formula, symmetry, functional, "λep⟨(ħω)²⟩ in r²SCAN, including any correction for spin–orbit coupling [meV²]", "ω_log (r2SCAN, with any SOC correction) [meV]"
ZrTiC2, R-3m, DFT-r2SCAN, 596, 43.0